First-principles data

According to optB88-vdW//rev-vdW-DF2, N adatom on Ru(0001) precovered with 9.8 NH per nm² (periodic surface cell of 1.02 square nanometres) (remark: the same calculation in rev-vdW-DF2 missed its lab check on clean surfaces) has a formation energy w.r.t. NH₃(g) + H₂(g) of 0.85 eV and an adsorption energy difference from the bare surface (positive if weaker) of 1.23 eV. According to optB88-vdW//rev-vdW-DF2, HCO* on PhEt-covered Mo(110) (1.7 PhEt nm⁻²) (1.75 nm² cell, PhEt: ethylbenzene) (remark: the same calculation in rev-vdW-DF2 missed its lab check on clean surfaces; the search may have missed a lower arrangement of the layer) has an E_form (ref. CH₄(g), H₂O(g), H₂(g)) of 0.13 eV. At the rev-vdW-DF2 level, adsorbed CNC(CH₃)NCHO on Ir(111) (remark: this method missed its lab check) shows an E_f (vs. CH₄(g), NH₃(g), H₂O(g), H₂(g)) of 4.58 eV. According to HSE06 (relaxed in HSE06), the F_O defect in a-In-Zn-O (In/Zn = 1/1) (O site with Zn–O = 1.95 Å and In–O = 2.05, 2.11 Å before defect formation, EF = E_CBM, chemical potentials from ½F₂ and ½O₂) (remark: a learned potential made the glass; not checked against measurements; one site in one model) has a defect formation energy, q = +1 of -1.29 eV. According to RPBE//rev-vdW-DF2, SiH2OC(CH3)(CHC(CH3)(O)) adsorbed on Si-terminated PtSi(011) (axes b < a < c) (remark: the same calculation in rev-vdW-DF2 missed its lab check; some starts fell apart, so it may be short-lived) has an E_f (vs. CH₄(g), H₂O(g), SiH₄(g), H₂(g)) of 4.98 eV. At the HSE06 level, interstitial O in amorphous Ga-Zn oxide (Ga:Zn = 2:1) (at a site where it rests at charge 0 as a peroxide ion, with O bonded to Ga at 1.90 Å, Zn at 2.15 Å, Zn at 2.31 Å, and O bonded to Zn at 2.01 Å, Zn at 2.04 Å, Fermi level at the conduction band minimum, against ½O2) (remark: a learned potential made the glass; not checked against measurements, and a related check on crystals missed; one site in one model) shows a defect formation energy, q = 0 of 1.02 eV and a defect formation energy, q = -2 of -2.15 eV. According to optB88-vdW//rev-vdW-DF2, Mo(HN(CH3)2)(N(CH3)2)2(NH2) adsorbed on Mo/N-terminated β-Mo2N(001) (remark: the same calculation in rev-vdW-DF2 missed its lab check) has a formation energy relative to Mo(s), CH₄(g), NH₃(g) and H₂(g) of 1.67 eV. At the r2SCAN+rVV10//rev-vdW-DF2 level, cyclo[C(CH)CCCHCH]* on Si-terminated IrSi(011) (lattice axes b < a < c) (remark: the same calculation in rev-vdW-DF2 missed its lab check) shows a formation energy w.r.t. CH₄(g) + H₂(g) of 8.10 eV. At the HSE06 level, Cl occupying the oxygen site in underdense a-InGaZnO₄ (ρ = 5.24 g cm⁻³) (EF = EC, μ = ½E(Cl₂) and ½E(O₂), site with original d(O–Ga) = 1.82 Å, d(O–Zn) = 1.90 Å, d(O–In) = 2.11 Å) (remark: a learned potential made the glass; not checked against measurements; one site in one model; the ion has left its site, so it's more like an interstitial near a neutral vacancy) shows a defect formation energy, q = -1 of 2.10 eV. According to r2SCAN, interstitial hydrogen near the interface between amorphous SiO₂ and the underlying amorphous InGaZnO₄ (depth of 1.0 Å in amorphous InGaZnO₄ from interface 1, 1 O neighbor(s) in charge state +1, 2 Ga neighbor(s) in charge state -1, EF = E_VBM of a-InGaZnO₄, referenced to molecular H₂) (remark: one site in one model; not checked against measurements) has a formation energy (q = +1) of -2.33 eV, a formation energy (q = 0) of 2.31 eV and a formation energy (q = -1) of 3.15 eV. At the rev-vdW-DF2 level, surface-bound CH₃CH on (101̄1)-oriented hexagonal MoSi₂ with silicon termination (remark: this method missed its lab check) shows a formation energy w.r.t. CH₄(g) + H₂(g) of 0.97 eV. At the RPBE//rev-vdW-DF2 level, NiCp adsorbed on Al/Ni-terminated NiAl(110) precovered with 12.2 Al per nm² (periodic surface cell of 1.64 square nanometres) (remark: the same calculation in rev-vdW-DF2 missed its lab check on clean surfaces) shows a formation energy referenced to solid Ni and gas-phase CH₄ and H₂ of 5.66 eV. At the r2SCAN+rVV10//rev-vdW-DF2 level, Rh(C₂H₄) adsorbed on Si-terminated MnP-type RhSi(011) (axes b < a < c) (remark: the same calculation in rev-vdW-DF2 missed its lab check) shows a formation energy referenced to solid Rh and gas-phase CH₄ and H₂ of 1.58 eV. According to HISS, self-trapped holes (a peroxide at charge +2) in amorphous In-Ga-Zn oxide (In:Ga:Zn = 1:2:1) (on atoms within a few Å of an O site at the top of the valence band, originally bonded to Ga at 1.88 Å, Zn at 1.95 Å, Zn at 2.00 Å, Zn at 2.08 Å, Fermi level at the conduction band minimum, against the perfect film) (remark: a learned potential made the glass; not checked against measurements, and a related check on crystals missed; a single hole may be bound too weakly; one site in one model; includes a lasting rearrangement of the glass; a lower form of another sort isn't counted) has a defect formation energy, q = +1 of 2.99 eV. According to DD-PBE0, Cl on O's site in amorphous In-Ga-Zn oxide (In:Ga:Zn = 1:4:1) (at an O site originally bonded to Ga at 1.88 Å, Ga at 1.89 Å, Ga at 2.00 Å, Fermi level at the conduction band minimum, against ½Cl2 and ½O2) (remark: a learned potential made the glass; not checked against measurements; one site in one model; may include the glass's own relaxation; the ion has left its site, so it's more like an interstitial near a neutral vacancy; includes a lasting rearrangement of the glass) has a defect formation energy, q = -1 of 2.82 eV. At the HISS level, the N_O defect in a-In-Ga-O (In/Ga = 1/1) (O site originally coordinated by two Ga (1.84, 1.86 Å) and one In (2.08 Å), Fermi level at the CBM, referenced to ½N₂ and ½O₂) (remark: a learned potential made the glass; not checked against measurements, and a related check on crystals missed; one site in one model) shows a defect formation energy, q = +1 of 5.71 eV and a defect formation energy, q = -1 of 4.02 eV.